Computed values

compound  system  method  remark  result
substitutional Ru on Mo sites at the (112)[1-10] symmetric tilt grain boundary of C11b-MoSi2  0.82 nm² per solute atom  r²SCAN  not checked against measurements  segregation energy from a substitutional site in bulk MoSi2 (negative if bound) (most stable site) -0.33 eV
S substituted for Si at the coincidence interface of tetragonal MoSi2(110) and the N-terminated wurtzite AlN(000-1) surface  Si-site substitutional solute 0.8 Å off the interface plane, 1 solute per 0.71 nm², 4:9 surface-cell ratio, 0.1° in-plane rotation, AlN under -2.8% and -3.1% strain  r²SCAN  not checked against measurements; an idealized interface, with no sites tried inside the AlN  segregation energy from a substitutional site in bulk MoSi2 (negative if bound) -1.20 eV
Al substituting for Mo at the coincidence interface of tetragonal MoSi2(110) with N-terminated WC-type TaN(0001)  substituting for Mo on the interface plane, one solute atom per 0.71 nm², matched at 4:9 surface cells, rotated by 0.1°, TaN strained by 2.8% and 2.5%  r²SCAN  not checked against measurements; an idealized interface, with no sites tried inside the TaN; a lower, rearranged form isn't counted; may not be fully relaxed  segregation energy from a substitutional site in bulk MoSi2 (negative if bound) -4.15 eV
Co substituted for Mo at the coincidence interface of tetragonal MoSi2(110) and the Si-terminated 3C-SiC(111) surface  most compressed Mo site, solute density 1/0.71 nm⁻², coincidence cell 4:9, twist 0.1°, ε(SiC) = -2%, -2.3%  r²SCAN  not checked against measurements; an idealized interface, with no sites tried inside the SiC  segregation energy from a substitutional site in bulk MoSi2 (negative if bound) -0.31 eV
Ti substituting for Mo at the coincidence interface of tetragonal MoSi2(110) with Ti-terminated TiN(111)  solute at the most open of the Mo sites, 0.71 nm² of interface per solute, matching 4:9 surface unit cells, rotated 0.1°, TiN at 0.9% and 0.6% strain  r²SCAN  not checked against measurements; an idealized interface, with no sites tried inside the TiN; may not be fully relaxed  segregation energy from a substitutional site in bulk MoSi2 (negative if bound) -0.24 eV
tetragonal MoSi2(110)/graphene-bilayer coincidence interface with As replacing Si  substitutional solute, most open Si site, 0.71 nm² of interface per solute atom, 4:13 commensurate surface cells, in-plane rotation 13.9°, graphene strained 2.1% and 1.8%  r2SCAN+rVV10  not checked against measurements; an idealized interface, with no sites tried inside the graphene  segregation energy from a substitutional site in bulk MoSi2 (negative if bound) -0.77 eV